Formula, Space group, Method, Remark, Magnetic moment per atom [Bohr magnetons per atom], experiment
TiTa₂Se₄, C2/m, r2SCAN+rVV10, the magnetic order is undecided, 0.19, -
Dy₂MgTiO₆, P2₁/c, r2SCAN meta-GGA, 4f moments left out, 0.00, -
Pt₁₁SiS₂₄, R3̄, rev-vdW-DF2, -, 0.00, -
GaTi4N3, P63/mmc, r2SCAN meta-GGA, -, 0.00, -
BaNi2P4, Immm, r2SCAN meta-GGA, -, 0.00, -
Ag2CdGeS4, Pc, r2SCAN+rVV10, -, 0.00, -
Li₅Mn₉TiO₂₀, P1, r2SCAN+U, -, 0.00, -
Ti13In3, Amm2, r2SCAN meta-GGA, the magnetic order is undecided, 0.09, -
ordered CaTe₀.₇₅S₀.₂₅, P4̄3m, r2SCAN+rVV10, -, 0.00, -
Hf₁₄ZrWO₃₂, P1, r2SCAN meta-GGA, the magnetic order is undecided, 0.04, -
HgZnGe₂Sb₄, I4̄, r2SCAN+rVV10, -, 0.00, -
AlSnO(BO₃), Pnma, HSE06 hybrid DFT, -, 0.00, -
Tl5Ag4Te4, C2/m, r2SCAN+rVV10, -, 0.00, -
Zr₄AlN₂, P6₃/mmc, r2SCAN meta-GGA, the magnetic order is undecided, 0.08, -
NdPd3Si2, C2/m, r2SCAN meta-GGA, 4f moments left out, 0.00, -
HfNb₅B₆, C2/m, r2SCAN meta-GGA, -, 0.00, -
NaCaAs, P4/nmm, r2SCAN+rVV10, -, 0.00, -
RbAg7B24O40, P1, r2SCANh, -, 0.00, -
Zr₃Rh₄Si₄, Immm, r2SCAN meta-GGA, -, 0.00, -
MgZnSi2P4, I-4, HSE06 hybrid DFT, -, 0.00, -
Ca2MnIr3, R-3m, r2SCAN meta-GGA, -, 0.00, -
Yb₂V₂O₇, Fd3̄m, r2SCAN meta-GGA, -, 0.00, "saturation moment per atom = 0.487 μB (pyrochlore, 4.2 K, fields up to 1.5 T)"
Cd₂GeAs₄, Pnma, r2SCAN meta-GGA, -, 0.00, -
Zn₂FeCr₃O₈, R3̄m, r2SCAN+U, -, 0.00, -
MnNi6As, P4/mmm, r2SCAN meta-GGA, -, 0.87, -
MnNi₃Ge₂, P2₁/m, r2SCAN meta-GGA, -, 0.00, -
La₃Pd₃Zn₈, Immm, r2SCAN meta-GGA, -, 0.00, -
Ca2MnGaO5, Ima2, r2SCAN meta-GGA, the magnetic order is undecided, 0.44, -
Sc₃GeSe₂, Immm, r2SCAN meta-GGA, -, 0.00, -
Pd₅GaP, P4/mmm, r2SCAN meta-GGA, -, 0.00, -
MnFe14Rh, Cmmm, r2SCAN meta-GGA, -, 2.65, -
Mn₅Ge, Cmmm, r2SCAN meta-GGA, the magnetic order is undecided, 0.40, -